Within DFT (r2SCAN), cobalt substituting for tantalum in rock-salt tantalum monocarbide (space group Fm-3m) (remark: not checked against measurements) is found to have a local magnetic moment on the solute atom of 1.9 μB, a ΔM_tot (defective minus pristine cell) of 2.3 μB, a slope of the defect formation energy versus biaxial strain in the (001) plane (tensile positive) of 64 meV/% and a formation energy change per unit tensile strain under [100] uniaxial stress of 27 meV/%. A substitutional silver impurity in cubic cobalt (Co) (space group Fm-3m) was studied in DFT (PBEsol), where its local magnetic moment on the solute atom equals 0.1 μB and its ΔM_tot (defective minus pristine cell) equals -2.0 μB. A palladium-vacancy complex in nickel (Ni) (in the lowest form on its migration path) was studied in RPBE, where its local magnetic moment on the solute atom equals 0.2 μB and its ΔM_tot (defective minus pristine cell) equals -0.9 μB. Within RPBE, a nickel-vacancy complex in hcp titanium (in the lowest form on its migration path) is found to have a local magnetic moment on the solute atom of 0.0 μB and a ΔM_tot (defective minus pristine cell) of 0.0 μB.